First-principles data

| Formula | Space group | Case | Theory | Lattice parameter a [Å] | Lattice constant b [Å] | Lattice parameter c [Å] | Density [g/cm3] | Mean nearest-neighbour distance [Å] | Minimum first-shell coordination distance d_min of Ti [Å] |
|---|---|---|---|---|---|---|---|---|---|
| ZrTiSi4 | F222 | +2.4% uniaxial strain along [100] | PBE | 5.090 | 8.490 | 8.753 | 4.415 | 2.612 | 2.645 |